DFT results

1. W5Si3 in I4/mcm: r²SCAN rms Fermi velocity 4.02 10⁵ m/s, Drude plasma frequency for E ∥ a 3.73 eV, plasma frequency along the b axis 3.73 eV, plasma frequency along the c axis 3.43 eV
2. cubic PrCr2Al20 in Fd-3m, no. 227: r²SCAN rms Fermi velocity 3.85 10⁵ m/s, Drude plasma frequency for E ∥ a 3.04 eV, plasma frequency along the b axis 3.04 eV, plasma frequency along the c axis 3.04 eV
3. NbRh7 in Fm-3m: r²SCAN rms Fermi velocity 5.00 10⁵ m/s, Drude plasma frequency for E ∥ a 6.53 eV, plasma frequency along the b axis 6.53 eV, plasma frequency along the c axis 6.53 eV
4. orthorhombic Rh5Ga2Ge in Pbam, no. 55: r²SCAN rms Fermi velocity 2.82 10⁵ m/s, Drude plasma frequency for E ∥ a 2.28 eV, plasma frequency along the b axis 2.09 eV, plasma frequency along the c axis 3.12 eV
5. tetragonal Cu15Al4Ge in P4/mmm, no. 123: r²SCAN rms Fermi velocity 9.66 10⁵ m/s, Drude plasma frequency for E ∥ a 7.76 eV, plasma frequency along the b axis 7.76 eV, plasma frequency along the c axis 6.90 eV
6. tetragonal VNi4Zn3 in P4/mmm, no. 123: r²SCAN rms Fermi velocity 4.60 10⁵ m/s, Drude plasma frequency for E ∥ a 4.79 eV, plasma frequency along the b axis 4.79 eV, plasma frequency along the c axis 5.24 eV
7. Ag5Al4 in Cmcm: r²SCAN rms Fermi velocity 8.13 10⁵ m/s, Drude plasma frequency for E ∥ a 3.90 eV, plasma frequency along the b axis 4.04 eV, plasma frequency along the c axis 5.73 eV
8. Ni25Si9 in P-3: r²SCAN rms Fermi velocity 1.99 10⁵ m/s, Drude plasma frequency for E ∥ a 2.47 eV, plasma frequency along the b axis 2.47 eV, plasma frequency along the c axis 2.00 eV
9. tetragonal Rh5CdGa4 in P4/mmm, no. 123: r²SCAN rms Fermi velocity 7.30 10⁵ m/s, Drude plasma frequency for E ∥ a 4.83 eV, plasma frequency along the b axis 4.83 eV, plasma frequency along the c axis 4.13 eV
10. orthorhombic ThFe3Al2 in Cmmm, no. 65: r²SCAN rms Fermi velocity 3.95 10⁵ m/s, Drude plasma frequency for E ∥ a 4.18 eV, plasma frequency along the b axis 4.15 eV, plasma frequency along the c axis 4.08 eV
11. rhombohedral Rh3Cu2 in R-3m, no. 166: r²SCAN rms Fermi velocity 4.25 10⁵ m/s, Drude plasma frequency for E ∥ a 6.94 eV, plasma frequency along the b axis 6.94 eV, plasma frequency along the c axis 5.20 eV
12. Ho2NiIn in P4/mmm: r²SCAN rms Fermi velocity 6.54 10⁵ m/s, Drude plasma frequency for E ∥ a 4.99 eV, plasma frequency along the b axis 4.99 eV, plasma frequency along the c axis 4.82 eV
13. Co4Ga3Ge in R3: r²SCAN rms Fermi velocity 1.73 10⁵ m/s, Drude plasma frequency for E ∥ a 2.31 eV, plasma frequency along the b axis 2.31 eV, plasma frequency along the c axis 2.33 eV
14. Ti2Ni3Ge in P63/mmc: r²SCAN rms Fermi velocity 2.31 10⁵ m/s, Drude plasma frequency for E ∥ a 2.51 eV, plasma frequency along the b axis 2.51 eV, plasma frequency along the c axis 4.02 eV
15. orthorhombic ScCoSi in Pnma, no. 62: r²SCAN rms Fermi velocity 1.69 10⁵ m/s, Drude plasma frequency for E ∥ a 1.14 eV, plasma frequency along the b axis 1.52 eV, plasma frequency along the c axis 1.27 eV
16. orthorhombic WIr2 in Pnma, no. 62: r²SCAN rms Fermi velocity 4.32 10⁵ m/s, Drude plasma frequency for E ∥ a 3.27 eV, plasma frequency along the b axis 2.60 eV, plasma frequency along the c axis 2.64 eV
17. monoclinic Fe2Co5Ni5 in C2/m, no. 12: r²SCAN rms Fermi velocity 4.88 10⁵ m/s, Drude plasma frequency for E ∥ a 5.94 eV, plasma frequency along the b axis 6.33 eV, plasma frequency along the c axis 5.67 eV
18. tetragonal FeAlSi in I4mm, no. 107: r²SCAN rms Fermi velocity 4.93 10⁵ m/s, Drude plasma frequency for E ∥ a 3.74 eV, plasma frequency along the b axis 3.74 eV, plasma frequency along the c axis 1.47 eV
19. orthorhombic Rh5Al2Si in Pbam, no. 55: r²SCAN rms Fermi velocity 3.17 10⁵ m/s, Drude plasma frequency for E ∥ a 2.15 eV, plasma frequency along the b axis 2.21 eV, plasma frequency along the c axis 3.46 eV
20. orthorhombic SrIr2Al5 in Immm, no. 71: r²SCAN rms Fermi velocity 6.20 10⁵ m/s, Drude plasma frequency for E ∥ a 5.61 eV, plasma frequency along the b axis 4.05 eV, plasma frequency along the c axis 4.17 eV
21. tetragonal Fe2Al3 in I4/mmm, no. 139: r²SCAN rms Fermi velocity 2.80 10⁵ m/s, Drude plasma frequency for E ∥ a 3.44 eV, plasma frequency along the b axis 3.44 eV, plasma frequency along the c axis 1.66 eV
22. quaternary Heusler MnCoRhSn in F-43m: r²SCAN rms Fermi velocity 7.13 10⁵ m/s, Drude plasma frequency for E ∥ a 5.26 eV, plasma frequency along the b axis 5.26 eV, plasma frequency along the c axis 5.26 eV